DFT results

At the HSE06@PBE level, WMoTe4 in Pmmn (+1.5% uniaxial strain along [001], other dimensions held) shows a calculated band gap of 1.14 eV.

At the PBE level, KAlMo₂O₈ in P-3m1, #164 ((0001) in-plane biaxial strain of -2.4%) shows a volume of 16.2 Å³/atom.

According to PBEsol, BaC₂ in I4/mmm, #139 (keeping the SrC₂ lattice) has a mean distance to the nearest neighbour of 1.752 Å and a mean distance from the Ba site to its 10 nearest neighbours of 2.899 Å.

According to LDA, β-Sn₃N₄ has a mean distance to the nearest neighbour of 2.016 Å, a lattice constant a of 8.766 Å, a lattice constant c of 3.413 Å and a mean distance from the Sn site to its 4 nearest neighbours of 2.027 Å.

At the PBE level, TiMoN₂ in P-6m2, #187 (+1% [0001] uniaxial strain) shows a density of states within about 0.2 eV of the Fermi level of 0.459 states/eV per atom, an energy relative to the unstrained cell of 1.755 meV/atom and a uniaxial stress, positive in tension of 5.900 GPa.

At the PBEsol level, TiRuCo₂Si₈ in P2/m, #10 (under 4 GPa) shows a volume of 13.6 Å³/atom.

According to r2SCAN, D022-TiGa₃ has a calculated band gap of 0.00 eV. Experimentally, TiGa3 (I4/mmm) has a band gap of 0 eV (tetragonal, a metal, no gap).

At the WC level, Cr₃Hf₂ZrN₆ in Amm2, #38 (under 4 GPa) shows a calculated band gap of 0.00 eV.